DFT results

* bare Mo(110) surface, reaction Mo(PhEt)2 → C16H19Mo* + H* (by C-H scission; Mo(PhEt)2 = bis(ethylbenzene)molybdenum) at a full inhibitor layer of ethanol (bound by EtOH → C2H5O* + ½ H2; 5.9 per nm²), 1.54 nm² surface unit cell: rev-vdW-DF2//r2SCAN+rVV10 (remark: not checked against measurements) ΔE_rxn (separated reactants → adsorbed products) -0.09 eV
* dissociation of adsorbed SiH₂Cl into adsorbed SiHCl and H on Ru(0001): RPBE//rev-vdW-DF2 (remark: not checked against measurements) ΔE_rxn (species adsorbed separately) -0.18 eV
* CH₃C* + O* -> CH₂C* + OH* on Rh (211): RPBE//rev-vdW-DF2 (remark: not checked against measurements) ΔE_rxn (species adsorbed separately) 0.15 eV
* SiOCH, modeled as methylated amorphous SiO₂ with 2.8 Si-CH₃ and 1.4 OH per nm², reaction O-H* + HfCpCl3 → O-Hf(C5H5)Cl2* + HCl (HfCpCl3 = trichloro(cyclopentadienyl)hafnium), 1.45 nm² surface unit cell: rev-vdW-DF2//r2SCAN+rVV10 (remark: not checked against measurements; one patch of a glass that a learned potential made; the slab may have a lower form) ΔE_rxn (separated reactants → adsorbed products) -0.54 eV, net reaction energy with reactants and products at infinite separation -0.24 eV, ΔE_des (gaseous product) 0.30 eV
* W(110) with 0.9×10¹⁴ Cl/cm² on its terrace, etch step *WCl3 + *Cl → WCl4(g) (the W is an adatom, and takes Cl from the terrace), surface unit cell of 1.13 nm²: r2SCAN+rVV10 (remark: not checked against measurements; the open-shell product is less sure) overall reaction energy to the desorbed products 6.16 eV
* IrF₆* + Si(CH₃)₃* → IrF₅* + SiF(CH₃)₃* on Ir(111): RPBE//rev-vdW-DF2 (remark: this method puts whole depositions too far uphill) ΔE_rxn (species adsorbed separately) -1.34 eV
* SiClI₂* dissociation to SiClI* and I* on C54-phase TiSi₂(131) with mixed Si/Ti termination (indexed with a < b < c): RPBE//rev-vdW-DF2 (remark: not checked against measurements) ΔE_rxn (species adsorbed separately) -1.13 eV
* reaction Rh(C₂H₅)(PF₃)₂* + H* → Rh(PF₃)₂* + C₂H₆* on the Al/Rh-terminated RhAl(110) surface: rev-vdW-DF2 (remark: this method puts whole depositions too far uphill) ΔE_rxn (species adsorbed separately) -0.71 eV
* (111) surface of silicon with one H atop every top-layer Si atom, etch step (*Si)2Si(OH)2 + H2O(g) + H2O(g) → (*Si)Si(OH)3 + *SiH + H2O(g) (H2O breaking the Si-Si back bond, with a second H2O as the proton's relay; once the site has reacted with 1 H2O), surface unit cell of 1.15 nm²: r2SCAN+rVV10 (remark: not checked against measurements; other bonds change too) reaction energy ΔE = E(separated products) − E(separated reactants) -0.76 eV, final-state energy before desorption, relative to the separated reactants -1.09 eV, energy to desorb the gaseous product 0.33 eV
* a-Al₂O₃ slab with 7.2 surface OH per nm², reaction [C6H4N3]* + MoCl5 → Cl* + [C6H4N3]MoCl4 at a full inhibitor layer of benzotriazole (bound by benzotriazole + OH* → C6H4N3* + H2O; 3.6 per nm²), less one molecule per cell,, 1.11 nm² surface unit cell: rev-vdW-DF2//r2SCAN+rVV10 (remark: not checked against measurements; one patch of a glass that a learned potential made; the slab has a lower form) net reaction energy with reactants and products at infinite separation 0.48 eV
* a-Si₃N₄ with 4.3 NH₂/nm² and 4.3 NH/nm², reaction N-H* + SiPh(OMe)3 → N-SiPh(OMe)2* + MeOH (SiPh(OMe)3 = trimethoxy(phenyl)silane), 1.16 nm² surface unit cell: ωB97M-V//r2SCAN+rVV10 (remark: not checked against measurements; its edge-sharing tetrahedra may be unusually reactive; one patch of a glass that a learned potential made; the slab has a lower form) ΔE_rxn (separated reactants → adsorbed products) -0.77 eV, net reaction energy with reactants and products at infinite separation -0.50 eV, ΔE_des (gaseous product) 0.26 eV
* splitting of surface-bound (CH₃)₃CNH into surface-bound (CH₃)₃CN and one hydrogen adatom on the molybdenum/silicon-terminated (110) face of tetragonal MoSi₂: RPBE//rev-vdW-DF2 (remark: not checked against measurements) ΔE_rxn (species adsorbed separately) -0.51 eV
* the reaction Sc(CH3CH(CH2)CH3)Cl2* → Sc(CH3C(CH2)CH3)Cl2* + H* on Al/Sc-terminated Al3Sc(111): rev-vdW-DF2 (remark: this method puts whole depositions too far uphill) ΔE_rxn (species adsorbed separately) -0.10 eV
* Si0.5Ge0.5(100)-(2×1), with one Cl on each dimer atom, etch step (*Si)2GeCl2 + H(g) → (*Si)GeHCl2 + *Si• (H• breaking the Ge-Si back bond, from the Ge side; once the site has reacted with 1 Cl2), at a site where one Ge atom starts bonded to Cl at 2.14, Cl at 2.24, Si at 2.37, Si at 2.46 Å, 1.22 nm² cell: RPBE//r2SCAN+rVV10 (remark: not checked against measurements; includes the strain of a crowded layer; one random arrangement of the alloy) reaction energy from the separated reactants to the product -1.81 eV, reaction energy from the separated reactants to the product, at the best site found -1.99 eV
* reaction CoCp(CO)2* → Co(cyclo[CCHCHCHCH])(CO)2* + H* on Co(0001): rev-vdW-DF2 (remark: this method puts whole depositions too far uphill) ΔE_rxn (species adsorbed separately) -0.09 eV
* CH₃CCHC(CH₃)O* dissociation to CH₃CCH* + CH₃CO* on CoSi₂(111)-Si: r2SCAN+rVV10//rev-vdW-DF2 (remark: not checked against measurements) ΔE_rxn (species adsorbed separately) -0.47 eV
* the reaction AlH(N(CH3)2)2* → AlH(N(CH3)2)* + N(CH3)2* on Al/Co-terminated CoAl(110): r2SCAN+rVV10//rev-vdW-DF2 (remark: this method puts whole depositions too far uphill; the slab's lower magnetic state isn't used) ΔE_rxn (species adsorbed separately) 0.03 eV
* reaction cyclo[CH2CH2CH2CH2CH2CH2]* → cyclo[CH2CH2CH2CH2CH2CH]* + H* on Si-terminated TiSi(210) (axes b < c < a): RPBE//rev-vdW-DF2 (remark: not checked against measurements) ΔE_rxn (species adsorbed separately) 0.84 eV
* CH₂NH* -> CH₂N* + H* on γ-TiAl(110) with Al termination: r2SCAN+rVV10//rev-vdW-DF2 (remark: not checked against measurements; the slab's lower magnetic state isn't used) ΔE_rxn (species adsorbed separately) -1.05 eV